Simulation summary

With hybrid DFT (HSE06), we obtain for the Sr-F pair (Sr_Zr–Fᵢ) in monoclinic zirconia (space group P2₁/c) (remark: Sr_Zr–F_i(0) can rearrange into a lower defect; the host may rearrange around Sr_Zr–F_i(0); Sr_Zr–F_i can rearrange into a lower defect; the host may rearrange around Sr_Zr(0); the host may rearrange around F_i(0); F_i can rearrange into a lower defect) a binding energy of the complex ((Sr_Zr–Fᵢ)× formed from Sr_Zr× + Fᵢ×, positive means attraction) of 1.67 eV. Calculations on the Ge-N pair (Ge_Si–N_Si) in diamond cubic silicon (space group Fd-3m) with hybrid DFT (HSE06) yield a binding energy of the complex ((Ge_Si–N_Si)• formed from Ge_Si× + N_Si•, positive means attraction) of 0.02 eV, a binding energy of the complex ((Ge_Si–N_Si)× formed from Ge_Si× + N_Si×, positive means attraction) of 0.16 eV and a binding energy of the complex ((Ge_Si–N_Si)′ formed from Ge_Si× + N_Si′, positive means attraction) of 0.21 eV. With hybrid DFT (HSE06), we obtain for the C-vacancy pair (C_N–V_Al) in 2H-aluminum nitride (remark: C_N–v_Al(+2) can rearrange into a lower defect; C_N–v_Al(+2) may not be converged; C_N–v_Al can rearrange into a lower defect; v_Al can rearrange into a lower defect) a binding energy of the complex ((C_N–V_Al)•• formed from C_N• + V_Al•, positive means attraction) of 5.75 eV. With DFT (r2SCAN), we obtain for the S-N pair (S_O–Nᵢ) in monoclinic hafnium oxide (remark: S_O–N_i(+1) can rearrange into a lower defect; S_O–N_i can rearrange into a lower defect; N_i can rearrange into a lower defect; a level of S_O–N_i may be missing) a binding energy of the complex ((S_O–Nᵢ)• formed from S_O× + Nᵢ•, positive means attraction) of 1.23 eV. Calculations on the F-H pair (F_O–Hᵢ) in alpha-beryllium oxide with PBE0 (remark: some electrons of F_O–H_i(-4) may be the host's own; F_O–H_i(-4) may not be converged; some electrons of F_O(-3) may be the host's own) yield a binding energy of the complex ((F_O–Hᵢ)′′′′ formed from F_O′′′ + Hᵢ′, positive means attraction) of -0.13 eV. Calculations on the S-S pair (S_As–S_As) in ZB gallium arsenide with DFT (r2SCAN) yield a binding energy of the complex ((S_As–S_As)•• formed from S_As• + S_As•, positive means attraction) of -0.28 eV. With hybrid DFT (HSE06), we obtain for a vacancy of O next to a vacancy of O in Si2N2O (space group Cmc21) (remark: v_O–v_O(+4) may not be converged) a binding energy of the complex ((V_O–V_O)•••• formed from V_O•• + V_O••, positive means attraction) of -1.82 eV. With DFT (r2SCAN), we obtain for W on Hf's site next to interstitial H in HfZrO4 (space group Pc) (an ordered alloy) (remark: some electrons of W_Hf–H_i(-3) may be the host's own) a binding energy of the complex ((W_Hf–Hᵢ)′′′ formed from W_Hf′′ + Hᵢ′, positive means attraction) of 0.47 eV. With DFT (r2SCAN), we obtain for the Sn-O pair (Sn_Ge–Oᵢ) in diamond-cubic germanium a binding energy of the complex ((Sn_Ge–Oᵢ)× formed from Sn_Ge× + Oᵢ×, positive means attraction) of -0.07 eV. Calculations on the Ge-N pair (Ge_Y–N_O) in cubic yttrium oxide (space group Ia-3) with hybrid DFT (HSE06) (remark: Ge_Y–N_O(+5) may not be converged) yield a binding energy of the complex ((Ge_Y–N_O)••••• formed from Ge_Y• + N_O••••, positive means attraction) of 0.20 eV. With hybrid DFT (HSE06), we obtain for the Cl-Mg pair (Cl_O–Mg_Cu) in cuprite (cuprous oxide) (remark: Cl_O–Mg_Cu(0) can rearrange into a lower defect; Cl_O–Mg_Cu can rearrange into a lower defect) a binding energy of the complex (Fermi level in the middle of the gap, positive means attraction) of 0.40 eV and a binding energy of the complex (neutral pair from neutral constituents, positive means attraction) of 1.33 eV. Calculations on the B-vacancy pair (B_Si–V_O) in alpha-quartz silica with DFT (r2SCAN) yield a binding energy of the complex ((B_Si–V_O)• formed from B_Si′ + V_O••, positive means attraction) of 4.78 eV, a binding energy of the complex ((B_Si–V_O)× formed from B_Si× + V_O×, positive means attraction) of 3.16 eV and a binding energy of the complex ((B_Si–V_O)′ formed from B_Si′ + V_O×, positive means attraction) of -0.14 eV.